a mean-field microkinetic model on optB88-vdW//rev-vdW-DF2 (worse than guessing on published processes) predicts that thermal ALD of Mo on Mo(110) from Mo(C6H6)2, then (CH3)3CNH2 (doses: 10 Pa for 2 s then 100 Pa for 10 s, with 5 s purges) (remark: this model missed its lab check; the model has no sink for the precursor's carbon, so any that stays limits growth; no growth of Mo, with solid Mo2C favoured; that may be false, as this functional puts deposition too far uphill; the lack of growth may be false, as a ligand can't leave in the model) has a net growth per cycle (GPC) of Mo at 100 °C of 0.00 atoms/nm².